Calculated properties

r2SCAN gives cubic lithium platinum hydride LiPt<sub>2</sub>H<sub>6</sub> (Fm-3m) a H Bader charge of -0.15 e.
r2SCAN predicts that Li4Pt9H27 (P4/mmm) has a H Bader charge of -0.13 e.